{"compound": "layered hexagonal (held flat) AlN with Zn on 12.5% of the cation sites and Zr on 12.5% of the cation sites", "system": "stress-free, one quasi-random Al36Zn6Zr6N48 cell", "method": "DFT (LDA)", "remark": "the same calculation in HSE06 missed its lab check", "calculated Eg (counting any defect levels) [eV]": 0.9}
{"compound": "monolayer GeS (SnS type)", "system": "at +2% strain along the armchair axis with the other axis held, relaxed from a polar start", "method": "r2SCAN+rVV10", "remark": "not checked against measurements", "lattice parameter (armchair) [Å]": 4.688, "zigzag lattice constant [Å]": 3.535, "geometric thickness (between the outermost planes of atomic centers) [Å]": 2.60, "off-centre shift of the cations in the armchair direction [Å]": 0.734, "in-plane polarization P_2D [pC/m]": 555, "cation effective charge over the full polar displacement [e]": 3.9}
{"compound": "Ta(NtBu)(NEt2)3 adsorbed on bare Si(100), with buckled dimers (p(2×2))", "system": "coverage 0.42 per nm², reacted: split into TaC12H29N3 (on Si) and C4H10N (on Si), 1 Ta-N bond opened", "method": "r2SCAN+rVV10", "remark": "this method missed its lab check; other products may be lower", "reactive chemisorption energy, gas-phase reference (negative = exothermic) [eV]": -3.86}
{"compound": "α-cristobalite SiO₂(101) surface with 4.9 NH₂ groups per nm²", "system": "reaction N-H* + HfCl4 → N-HfCl3* + HCl, 1.63 nm² cell, gas at 10 Pa", "method": "transition-state theory on HSE06-D3(BJ)//r2SCAN+rVV10", "remark": "not checked against measurements; the slab has a lower form; the surface is metastable, as it has a lower form", "Arrhenius activation energy for desorption of the gaseous product at 250 °C [eV]": 0.24, "log10[k_des(product) (s⁻¹)] at 250 °C": 12.9}
{"compound": "dissociative electron attachment to gas-phase IF₂ yielding F⁻ and IF", "method": "ωB97M-V//ωB97X-D3(BJ)", "remark": "not checked against measurements", "thermochemical threshold Eth(0 K) [eV]": -1.28}
{"compound": "Ir(111), with a quarter layer of O in fcc hollows (2×2)", "system": "C atom (in C10H10Co2O4; bonded to O and 2 Co, and to Ir of the surface) of reacted dicobalt hexacarbonyl tert-butylacetylene (split into C10H10Co2O4 (on Ir), CO (on Ir and O) and CO2 (with O from the slab, with no bond to the surface)), coverage 0.98 per nm²", "method": "r2SCAN ΔSCF on r2SCAN+rVV10 geometries", "remark": "its lab check passed, but had no case like this; other products may be lower", "Fermi-referenced C 1s XPS binding energy calibrated to a single measured peak [eV]": 285.40}
{"compound": "otherwise hydrogen-covered germanium (110) surface", "system": "reaction Si2H6(g) → Si2H5* + H* (dissociative adsorption) at two bonded surface atoms (bare Ge and bare Ge), 1.36 nm² cell", "method": "HSE06-D3(BJ)//r2SCAN+rVV10 with a CCSD(T) cluster correction", "remark": "not checked against measurements", "precursor-state adsorption energy before reaction (negative = bound) [eV]": -0.51, "reaction energy ΔE, separated reactants → product [eV]": -1.82}
{"compound": "gas-phase reaction PtCpMe3 → PtCpMe2 + Me", "method": "PBE0-D3(BJ)", "remark": "not checked against measurements", "bond dissociation enthalpy at 298 K [kJ/mol]": 212.0, "reaction entropy at 298 K and 1 bar [J/(mol K)]": 167}
{"compound": "glassy Al₂O₃", "system": "reaction Al-O + H2S → Al-SH + H-O of one molecule with one Al-O bond, at one 1.75 Å bond picked as typical, with the attacked Al bonded to 4 O, and the leaving O to 3 Al at angles of 123° and 132° to the bond", "method": "r2SCAN+rVV10", "remark": "barely checked against measurements; a learned potential made the glass; other bonds change too; probably about 0.2 eV too low, to judge by coupled cluster on molecules; the search is unsure in glasses with a metal; the attacked bond doesn't fully break", "transition-state energy relative to the gas-phase molecule and pristine glass [eV]": 4.21}
{"compound": "gas-phase dissociation Mo(NtBu)Cl2 → MoCl2 + NtBu", "method": "B2GP-PLYP-D3(BJ)//ωB97X-D3(BJ)", "remark": "not checked against measurements", "bond dissociation energy at 0 K [eV]": 5.29}
{"compound": "gaseous Ir(EtCp)(cod)⁻", "system": "doublet, anion of: (1,5-cyclooctadiene)(ethylcyclopentadienyl)iridium", "method": "ωB97X-D3(BJ)", "remark": "the ion is at best metastable", "zero point energy (ZPE) [eV]": 8.729}
{"compound": "amorphous ZrO2 on amorphous SiO2", "system": "model's 35 Si atoms bonded to four O in the amorphous SiO2 in a stack", "method": "PBEsol on HSE06 geometries", "remark": "atoms' shifts narrowly missed their lab check; one small model of the interface; the frozen core made Si's shifts 12% too large in test molecules", "mean initial-state Si 2p binding energy shift relative to the average in the amorphous SiO₂ interior [eV]": -0.03, "lower end of the range of initial-state Si 2p binding energy shifts from the average line inside the amorphous SiO₂ [eV]": -0.56, "max initial-state ΔEB(Si 2p) relative to the average EB inside the amorphous SiO₂ [eV]": 0.47}
{"compound": "reaction MoH₂F₄⁺(g, rearranged) → MoH₂F₃(g) + F⁺(g)", "method": "ωB97M-V//ωB97X-D3(BJ)", "remark": "not checked against measurements", "dissociation energy (T = 0 K) [eV]": 12.83}
{"compound": "amorphous In-Ga-Zn oxide (In:Ga:Zn = 1:3:2)", "system": "O vacancy (charge +1; the missing O was bonded to 2 Ga and 1 Zn; nearest metals Ga at 1.8 Å, Ga at 1.9 Å, Zn at 2.7 Å, Ga at 3.5 Å and Zn at 3.6 Å)", "method": "hybrid DFT (HSE06)", "remark": "not checked against measurements; a learned potential made the glass", "relative energy referenced to the average of the two adjacent charge states (if positive, not stable at any Fermi level) [eV]": 0.62}
{"compound": "amorphous TiO₂ with 4.1 OH/nm²", "system": "reaction [C4H9S]* + MoCl5 → Cl* + [C4H9S]MoCl4 at a full inhibitor layer of butanethiol (bound by BuSH + OH* → C4H9S* + H2O; 2.7 per nm²), less one molecule per cell,, 1.46 nm² cell, gas at 10 Pa", "method": "transition-state theory on rev-vdW-DF2//r2SCAN+rVV10", "remark": "not checked against measurements; from a constrained structure, not a true saddle; in the adsorbed product the ligand only bridges to the surface; one patch of a glass that a learned potential made; the products lie above the transition state; the separated products may be too high; with estimated vibrations", "log10(net TOF / s⁻¹) at 250 °C, without competing reactions": 4.1, "log10(net TOF / s⁻¹) at 400 °C, without competing reactions": 4.1, "log10(net TOF / s⁻¹) at 550 °C, without competing reactions": 4.0}
{"compound": "Os surface vacancy on CsCl-structured OsSi(110) with mixed Os–Si termination", "system": "ideal cut", "method": "DFT (r2SCAN)", "remark": "this method missed its lab check on pure metals' adatoms; uses lower magnetic states in which it wasn't relaxed; this ideal face wouldn't be stable in equilibrium", "hopping barrier along [001] [eV]": 2.10, "diffusion barrier Em perpendicular to [001] [eV]": 3.30}
{"compound": "c-BN", "system": "Vac_N-Vac_B, charge +2, spin 1, about C3v symmetry, nucleus: B with 4 N at 1.56 to 1.57 Å, 2.9 Å from the atom with the most spin, mean of 3 alike", "method": "r2SCAN on HSE06 geometries", "remark": "in a test radical the isotropic part was over 25% off the all-electron value", "a_iso(¹¹B) [MHz]": -1.35, "¹¹B anisotropic hyperfine constant b (A∥ = a + 2b) [MHz]": 0.37}
{"compound": "bare W(110)", "system": "C atom (in CH3S; bonded to 3 H and S) of reacted MeSH (split into CH3S (on W) and H (on W)), coverage 0.88 per nm²", "method": "r2SCAN ΔSCF on r2SCAN+rVV10 geometries", "remark": "its lab check passed, but had no case like this; other products may be lower", "Fermi-referenced C 1s XPS binding energy calibrated to a single measured peak [eV]": 284.84}
{"compound": "wurtzite ZnO with Mg on 33.3% of the cation sites", "system": "(0001) film at -2% biaxial strain, one quasi-random Zn32Mg16O48 cell", "method": "DFT (LDA)", "remark": "not checked against measurements", "piezoelectrically stiffened longitudinal sound velocity along the c axis [km/s]": 7.36}
{"compound": "amorphous YAl", "system": "melt-quenched, atoms at rest", "method": "LDA + Kubo-Greenwood on PBEsol geometries", "remark": "the same calculation in r2SCAN missed its lab check on glasses; even the perfect host changes shape in PBEsol, so it may not keep this structure; a learned potential made the glass", "ρ0 [uOhm cm]": 194}
{"compound": "phosphorus–titanium neutral-atom pair in isolation", "system": "lowest electronic state found, head-on collision, by centre-of-mass energy", "method": "scalar-relativistic PBE0", "remark": "not checked against measurements", "closest-approach distance at 1 eV [Å]": 1.642, "closest-approach distance at 3 eV [Å]": 1.568, "closest-approach distance at 10 eV [Å]": 1.404, "closest-approach distance at 30 eV [Å]": 1.180, "closest-approach distance at 100 eV [Å]": 0.926, "closest-approach distance at 300 eV [Å]": 0.687}
{"compound": "transition state of the gas-phase reaction MoOCl4 + C6H5OH → Mo(OC6H5)(OH)Cl4", "system": "singlet path; second reactant: a molecular model of a phenolic hydroxyl; surface modeled: an oxidised carbon mask, or a resist", "method": "ωB97X-D3(BJ)", "r_H–O (breaking bond) [Å]": 1.32, "Mayer bond order (MBO) of the H–O bond being broken": 0.30, "d(Mo–O) of the forming bond [Å]": 2.10, "Mayer bond order of the developing molybdenum–oxygen bond": 0.63, "d(H–O) of the forming bond [Å]": 1.13, "Mayer bond order of the developing hydrogen–oxygen bond": 0.59}
{"compound": "reaction Rh(MeCp)(chd)(g) + 24 HCOOH(g) → Rh(s) + 36 CO(g) + 39/2 H2(g) + 12 H2O(g)", "system": "chd: 1,3-cyclohexadiene", "method": "optB88-vdW//rev-vdW-DF2", "remark": "this method missed its lab check, putting depositions too far uphill", "electronic contribution to the reaction energy [eV]": 35.91, "reaction free energy ΔG(T = 200 °C, pi = 1 bar for each gas) [eV]": 1.05, "reaction free energy ΔG(T = 300 °C, pi = 1 bar for each gas) [eV]": -4.97, "reaction free energy ΔG(T = 400 °C, pi = 1 bar for each gas) [eV]": -11.00}
{"compound": "bare RuAl(110)", "system": "C atom (in C12H13Ru; bonded to 2 H and 2 C; one of 2 alike) of reacted (benzene)(1,3-cyclohexadiene)ruthenium (split into C12H13Ru (on Al and Ru) and H (on Ru)), coverage 1.00 per nm²", "method": "r2SCAN on r2SCAN+rVV10 geometries", "remark": "other products may be lower", "initial-state Bader charge of C (no core hole) [e]": 0.09}
{"compound": "amorphous HfO2 with 6.7 OH per nm²", "system": "reaction [C6H5N]H* + HfCp(NMe2)3 → [C6H5N]Hf(C5H5)(NMe2)2* + HNMe2 (HfCp(NMe2)3 = (cyclopentadienyl)tris(dimethylamido)hafnium) at a full inhibitor layer of aniline (bound by aniline + OH* → C6H6N* + H2O; 4.2 per nm²), less one molecule per cell,, 1.19 nm² cell", "method": "r2SCAN+rVV10", "remark": "not checked against measurements; one patch of a glass that a learned potential made", "reaction energy from the separated reactants to the adsorbed products [eV]": 0.67}
{"compound": "wurtzite AlN alloyed with La at 8.33% of the cation sites", "system": "(0001) film at +2% biaxial strain, one quasi-random Al44La4N48 cell", "method": "r2SCAN+rVV10", "remark": "not checked against measurements", "lattice constant a [Å]": 3.243, "lattice parameter c [Å]": 5.007}
{"compound": "wurtzite GaN", "space_group": "P63mc", "system": "N on Ga's site, in its lowest form at each charge", "method": "DD-r2SCAN", "remark": "not checked against measurements", "(+/2+) charge transition level above the VBM [eV]": 1.12, "pressure coefficient of the (+2/+1) charge transition level with respect to the valence band edge [meV/GPa]": -48, "pressure coefficient of the (+2/+1) transition level relative to the conduction band, as depth below the CBM [meV/GPa]": 85}
{"compound": "Mo(110), with half a layer of O in threefold hollows (2×1)", "system": "C atom (bonded to H and 2 C; C-C 1.37 to 1.44 Å; one of 2 alike) of intact adsorbed MgCp2, coverage 0.89 per nm²", "method": "r2SCAN on r2SCAN+rVV10 geometries", "remark": "partly dissociated, with a bond stretched by over 18%", "initial-state Bader charge of C (no core hole) [e]": -0.09, "final-state Bader charge of C, including the core-hole charge [e]": -1.25, "adsorbate Bader electron gain in the core-hole state (overstates charge transfer)": 0.59}
{"compound": "low-density a-InGaZnO₄ (ρ = 5.24 g/cm³)", "system": "In atom (bonded to 5 O at 2.06 to 2.20 Å), defect-free, quenched sample 4", "method": "DFT (r2SCAN)", "remark": "such values missed their lab check, which had only other elements; a learned potential made the glass; the sign means little, as η is near 1", "¹¹⁵In NQCC (C_Q) [MHz]": 148, "EFG asymmetry parameter η": 0.91}
{"compound": "reaction MoO₂I(g) → MoO₂(g) + I(g)", "method": "r2SCAN-D4//ωB97X-D3(BJ)", "remark": "not checked against measurements", "bond dissociation energy at 0 K [eV]": 3.27}
{"compound": "gas-phase reaction MoOCl4 + B(OH)(OSiH3)2 → MoO(OB(OSiH3)2)Cl3 + HCl", "system": "second reactant: a molecular model of boron's hydroxyl; surface modeled: silica", "method": "ωB97M-V//ωB97X-D3(BJ)", "remark": "not checked against measurements", "ΔrH(298 K) [kJ/mol]": -14.1, "Gibbs free energy change for the reaction at 100 °C and 1 bar [kJ/mol]": -2.3, "Gibbs free energy change for the reaction at 200 °C and 1 bar [kJ/mol]": 1.9, "Gibbs free energy change for the reaction at 300 °C and 1 bar [kJ/mol]": 6.2, "Gibbs free energy change for the reaction at 400 °C and 1 bar [kJ/mol]": 10.6}
{"compound": "reaction CH₃C(CH₂)CHC(CH₃)CH₂O* + O* → CH₃C(CH)CHC(CH₃)CH₂O* + OH* on the Ru(0001) surface", "method": "RPBE//rev-vdW-DF2", "activation barrier with respect to the separately adsorbed reactants [eV]": 1.42}